Task: estimate the r2SCAN+D4 result for substitutional F on the O site ($\mathrm{F_{O}}$) in tetragonal Na$_{2}$TlPO$_{4}$ [I$\bar{4}$2m] (1 in 16) (remark: doubtful: it includes the strain energy of another functional's geometry).
Answer: substitution energy 1.8 eV

Task: estimate the DFT-PBEsol result for substitutional Ag on the Nb site ($\mathrm{Ag_{Nb}}$) (6-fold site) in hexagonal perovskite Ba$_{5}$Nb$_{4}$O$_{15}$ (1 in 4).
Answer: substitution energy 11.8 eV

Task: estimate the hybrid DFT (HSE06) result for Ta substituting for Hf (8-fold site) in Hf5In3 [P63/mcm] (1 in 20) (remark: doubtful: it includes the strain energy of another functional's geometry).
Answer: substitution energy 0.2 eV

Task: estimate the r2SCAN+SOC result for Hf substituting for In in InS [Pnnm] (1 in 16) (remark: doubtful).
Answer: substitution energy -0.6 eV

Task: estimate the DFT (r2SCAN) result for Ag substituting for W in delta-WN [P-6m2] (1 in 18).
Answer: substitution energy 0.4 eV

Q: What does vdW-DF-cx give for substitutional W on the In site ($\mathrm{W_{In}}$) in chalcopyrite AgInS$_{2}$ [I$\bar{4}$2d] (1 in 8) (remark: doubtful: it includes the strain energy of another functional's geometry)?
A: The substitution energy is 2.5 eV.

Task: estimate the DFT (r2SCAN) result for Ni substituting for Nb (6-fold site) in Nb3Si2 [P4/mbm] (1 in 18).
Answer: substitution energy 1.6 eV

Q: What does hybrid DFT (HSE06) give for substitutional Bi on the Sn site ($\mathrm{Bi_{Sn}}$) in hexagonal intermetallic Ti$_{2}$Sn [P6$_{3}$/mmc] (1 in 12)?
A: The substitution energy is 1.0 eV.

Task: estimate the DFT (r2SCAN) result for substitutional Si on the Ga site ($\mathrm{Si_{Ga}}$) (5-fold site) in orthorhombic intermetallic La$_{2}$Pt$_{4}$NiGa$_{3}$ [C222] (1 in 9).
Answer: substitution energy -0.5 eV

Q: What does r2SCAN+SOC give for substitutional Si on the As site ($\mathrm{Si_{As}}$) (site 5 of 6) in triclinic Ga$_{5}$BAs$_{6}$ [P1] (1 in 24) (remark: doubtful: it includes the strain energy of another functional's geometry)?
A: The substitution energy is 0.9 eV.

Q: What does hybrid DFT (HSE06) give for substitutional Os on the Ru site ($\mathrm{Os_{Ru}}$) in tetragonal intermetallic Ta$_{2}$RuNiSn$_{2}$ [I$\bar{4}$2d] (1 in 4) (remark: doubtful: it includes the strain energy of another functional's geometry)?
A: The substitution energy is 0.3 eV.

Task: estimate the PET-OMAD-S (machine-learned potential) result for substitutional Br on the S site ($\mathrm{Br_{S}}$) in tetragonal vanadium sulfide (V$_{5}$S$_{4}$) [I4/m] (1 in 12).
Answer: substitution energy 2.2 eV

Q: What does hybrid DFT (HSE06) give for substitutional Cl on the Br site ($\mathrm{Cl_{Br}}$) in tetragonal Rb$_{2}$PtBr$_{2}$I$_{4}$ [I4/mmm] (1 in 8) (remark: doubtful: it includes the strain energy of another functional's geometry)?
A: The substitution energy is -0.2 eV.

Q: What does DFT (r2SCAN) give for substitutional Ge on the Sn site ($\mathrm{Ge_{Sn}}$) in monoclinic intermetallic Ba$_{2}$ZnSn [P2$_{1}$/m] (1 in 8)?
A: The substitution energy is 0.3 eV.

Q: What does rev-vdW-DF2 give for substitutional Lu on the Sc site ($\mathrm{Lu_{Sc}}$) (site 2 of 2) in monoclinic Sc$_{6}$GeSe$_{2}$S$_{3}$ [C2/m] (1 in 18) (remark: doubtful: it includes the strain energy of another functional's geometry)?
A: The substitution energy is 0.1 eV.

Task: estimate the hybrid DFT (HSE06) result for substitutional In on the B site ($\mathrm{In_{B}}$) in tetragonal nickel boride (Ni$_{2}$B) [I4/mcm] (1 in 8).
Answer: substitution energy 3.5 eV

Task: estimate the DFT (LDA) result for substitutional Ga on the Si site ($\mathrm{Ga_{Si}}$) in trigonal TiSiC$_{2}$ [P3m1] (1 in 9) (remark: doubtful: it includes the strain energy of another functional's geometry).
Answer: substitution energy 2.1 eV

Q: What does DFT (LDA) give for substitutional Ni on the Fe site ($\mathrm{Ni_{Fe}}$) (next to 3 Fe and 5 Si) in cubic iron silicide (Fe$_{11}$Si$_{5}$) [Pm$\bar{3}$m] (1 in 22) (remark: doubtful: it includes the strain energy of another functional's geometry)?
A: The substitution energy is 0.3 eV.

Q: What does DFT (r2SCAN) give for substitutional P on the O site ($\mathrm{P_{O}}$) (site 2 of 4) in orthorhombic barium titanium oxide (Ba$_{4}$Ti$_{3}$O$_{10}$) [Fmm2] (1 in 20)?
A: The substitution energy is 5.5 eV.

Q: What does r2SCAN+SOC give for substitutional Y on the Sr site ($\mathrm{Y_{Sr}}$) in trigonal strontium bismuth oxide (SrBi$_{2}$O$_{6}$) [P$\bar{3}$1m] (1 in 6)?
A: The substitution energy is -1.6 eV.

Q: What does PET-MAD-S 1.6 (machine-learned potential) give for substitutional Ti on the Zr site ($\mathrm{Ti_{Zr}}$) in orthorhombic zirconium indium antimonide (ZrInSb$_{2}$) [Amm2] (1 in 6)?
A: The substitution energy is 1.1 eV.

Task: estimate the DFT-PBEsol result for substitutional Be on the Mg site ($\mathrm{Be_{Mg}}$) (6-fold site) in orthorhombic magnesium palladium oxide (Mg$_{2}$PdO$_{4}$) [Imma] (1 in 16).
Answer: substitution energy 1.1 eV

Task: estimate the DFT (LDA) result for substitutional As on the Si site ($\mathrm{As_{Si}}$) in tetragonal scandium silicide (Sc$_{3}$Si$_{2}$) [P4/mbm] (1 in 12) (remark: doubtful: it includes the strain energy of another functional's geometry).
Answer: substitution energy -1.1 eV

Task: estimate the r2SCAN+SOC result for Ba substituting for Sr in Sr2PdGa10 [I4/mmm] (1 in 4) (remark: doubtful: it includes the strain energy of another functional's geometry).
Answer: substitution energy -0.1 eV